Formula	System	Theory	Remark	Result
amorphous indium zinc oxide with an atomic In:Zn ratio of 1:5	Zn atom (bonded to 4 O; 3.95 Å from the defect) at an O vacancy (charge 0; the missing O was bonded to 1 In and 3 Zn; nearest metals Zn at 1.3 Å, Zn at 1.5 Å, Zn at 2.1 Å, In at 2.6 Å and In at 3.4 Å)	HSE06 on r2SCAN geometries	such values missed their lab check; a learned potential made the glass; includes a lasting rearrangement of the glass	⁶⁷Zn quadrupolar coupling constant C_Q 24.6 MHz
amorphous indium zinc oxide with an atomic In:Zn ratio of 2:1	Zn atom (bonded to 4 O; 3.94 Å from the defect) at interstitial H (charge -1; as a hydroxyl; nearest metals Zn at 2.3 Å, Zn at 2.4 Å, Zn at 2.7 Å, In at 2.7 Å and In at 3.0 Å)	LAK on r2SCAN geometries	such values missed their lab check; a learned potential made the glass; it may ionize in a larger cell; metals trap two of the electrons, and in HSE06 such forms are almost never as stable as charge +1	⁶⁷Zn quadrupolar coupling constant C_Q 23.4 MHz
amorphous In-Zn oxide (In:Zn = 1:1)	Zn atom (bonded to 4 O at 1.90 to 2.06 Å) (the 2nd highest in coupling of 3 such), defect-free, quenched sample 6	LAK on r2SCAN geometries	such values missed their lab check; a learned potential made the glass	⁶⁷Zn quadrupolar coupling constant C_Q 26.5 MHz
amorphous In-Ga-Zn oxide (In:Ga:Zn = 5:1:6)	Zn atom (bonded to 4 O; 3.48 Å from the defect) at interstitial H (charge -1; as a hydroxyl; nearest metals In at 2.7 Å, Zn at 2.7 Å, Ga at 2.8 Å, Zn at 2.8 Å and Zn at 3.3 Å)	HSE06 on r2SCAN geometries	such values missed their lab check; a learned potential made the glass; it may ionize in a larger cell; metals trap two of the electrons, and in HSE06 such forms are almost never as stable as charge +1	⁶⁷Zn quadrupolar coupling constant C_Q 19.3 MHz
amorphous In-Ga-Zn-O (In:Ga:Zn = 2:1:2)	Zn atom (bonded to 3 O; to 4 O without the defect; 2.31 Å from the defect) at an O vacancy (charge 0; the missing O was bonded to 2 In and 1 Zn; nearest metals In at 1.9 Å, Zn at 2.3 Å, Zn at 2.6 Å, In at 2.7 Å and Zn at 3.2 Å)	LAK on r2SCAN geometries	such values missed their lab check; a learned potential made the glass; it may ionize in a larger cell	⁶⁷Zn quadrupolar coupling constant C_Q 49.3 MHz
amorphous In-Ga-Zn-O (In:Ga:Zn = 1:3:6)	Zn atom (neighbours O at 1.90, 1.92, 2.00 and 2.13 Å; nearest metal Zn at 2.78 Å; 2.34 Å from the defect) at an O vacancy (charge +2; the missing O was bonded to 1 Ga and 2 Zn; nearest metals Zn at 2.3 Å, Zn at 2.4 Å, Ga at 2.5 Å, Zn at 2.9 Å and Ga at 3.0 Å)	LAK on r2SCAN geometries	such values missed their lab check; a learned potential made the glass; the sign means little, as η is near 1	⁶⁷Zn quadrupolar coupling constant C_Q 28.5 MHz; EFG asymmetry parameter η 1
amorphous indium zinc oxide with an atomic In:Zn ratio of 1:3	Zn atom (with a share of the trapped electrons; neighbours O at 1.98, 2.03 and 2.08 Å; nearest metal Zn at 2.86 Å; 4.31 Å from the defect) at interstitial H (charge -1; as a hydroxyl; nearest metals In at 2.4 Å, In at 2.5 Å, Zn at 2.6 Å, Zn at 2.8 Å and In at 3.0 Å)	r2SCAN meta-GGA	such values missed their lab check; a learned potential made the glass; it may ionize in a larger cell; metals trap two of the electrons, and in HSE06 such forms are almost never as stable as charge +1	⁶⁷Zn quadrupolar coupling constant C_Q 10.1 MHz; EFG asymmetry parameter η 0.61
amorphous In-Ga-Zn-O (In:Ga:Zn = 3:1:1)	Zn atom (bonded to 3 O; to 4 O without the defect; 1.99 Å from the defect) at an O vacancy with one H 3.9 Å away (charge -1; as H on metal; the missing O was bonded to 2 In and 1 Zn; the metals nearest to the vacant site are Ga at 1.1 Å, Zn at 1.8 Å, Zn at 2.0 Å, In at 3.3 Å and Zn at 3.4 Å)	LAK on r2SCAN geometries	such values missed their lab check; a learned potential made the glass; it may ionize in a larger cell; metals trap two of the electrons, and in HSE06 such forms are almost never as stable as charge +1	⁶⁷Zn quadrupolar coupling constant C_Q 36.7 MHz
amorphous gallium zinc oxide with an atomic Ga:Zn ratio of 1:5	Zn atom (bonded to 5 O at 1.94 to 2.16 Å), defect-free, quenched sample 7	LAK on r2SCAN geometries	such values missed their lab check; a learned potential made the glass	⁶⁷Zn quadrupolar coupling constant C_Q 20.1 MHz
amorphous gallium zinc oxide with an atomic Ga:Zn ratio of 2:1	Zn atom (bonded to 4 O at 1.91 to 2.09 Å) (the lower in coupling of 2 such), defect-free, quenched sample 3	r2SCAN with semicore states	such values missed their lab check; a learned potential made the glass	⁶⁷Zn quadrupolar coupling constant C_Q -26.2 MHz
amorphous gallium zinc oxide with an atomic Ga:Zn ratio of 1:2	Zn atom (bonded to 4 O at 1.88 to 2.40 Å), defect-free, quenched sample 4	r2SCAN with semicore states	such values missed their lab check; a learned potential made the glass	⁶⁷Zn quadrupolar coupling constant C_Q 49.5 MHz
amorphous Ga-Zn oxide (Ga:Zn = 1:1)	Zn atom (bonded to 4 O; 2.43 Å from the defect) at interstitial H (charge +1; as a hydroxyl; nearest metals Zn at 2.4 Å, Ga at 2.4 Å, Zn at 2.4 Å, Ga at 2.6 Å and Zn at 3.0 Å)	LAK on r2SCAN geometries	such values missed their lab check; a learned potential made the glass	⁶⁷Zn quadrupolar coupling constant C_Q 32.3 MHz